Computed values

crystal  symmetry  system  method  result
rhombohedral ZrTiFeAl3  #160  -  PBEsol+SOC  density of states within about 0.2 eV of the Fermi level 1.071 states/eV per atom; largest spin moment on one atom 1.705 μB; largest orbital moment on one atom, in size 0.061 μB
hexagonal ZrNi2Sn  #194  -  WC  density of states within about 0.2 eV of the Fermi level 0.698 states/eV per atom
tetragonal niobium tetrafluoride  #139  +2% axial strain along [100] at fixed cross-section  vdW-DF-cx  density of states within about 0.2 eV of the Fermi level 0.658 states/eV per atom; energy relative to the unstrained cell 4.457 meV/atom; uniaxial stress, positive in tension 5.121 GPa
tetragonal PtRhAl2  #119  constrained to the PtNiAl2 lattice  DFT (PBEsol)  density of states within about 0.2 eV of the Fermi level 0.420 states/eV per atom; mean Fermi velocity 5.833 10⁵ m/s; Drude plasma energy (mean over directions) 5.841 eV; Drude plasma energy (in the basal plane) 6.062 eV; Drude plasma energy (along c) 5.371 eV; resistivity times mean free path, ρλ (mean over directions) 9.686 10⁻¹⁶ Ω m²
A15 Cr3Pt  -  P = 1.5 GPa  DFT (PBEsol)  density of states within about 0.2 eV of the Fermi level 1.463 states/eV per atom
CoSn2  I4/mcm  -1.2% uniaxial strain along [100]  LDA+SOC  density of states within about 0.2 eV of the Fermi level 0.508 states/eV per atom
LaScSe2  P4/mmm  -  r²SCAN+rVV10  density of states within about 0.2 eV of the Fermi level 0.709 states/eV per atom; mean Fermi velocity 5.400 10⁵ m/s
tetragonal VNi2Ag  #123  -  HISS  density of states within about 0.2 eV of the Fermi level 0.543 states/eV per atom; mean Fermi velocity 5.340 10⁵ m/s